First-principles data

DFT-r2SCAN gives a S–C defect pair (S_O–C_O) in monoclinic HfO2 (charge +2, on the O site with 3 Hf at 2.04 to 2.14 Å, atom: Hf with 5 O at 2.06 to 2.36 Å, 1 C at 2.16 Å and 1 S at 2.41 Å, 2.2 Å from the defect) a ground-state Bader charge of Hf of 2.39 e and a defect-induced change in the Bader charge on hafnium of -0.26 e.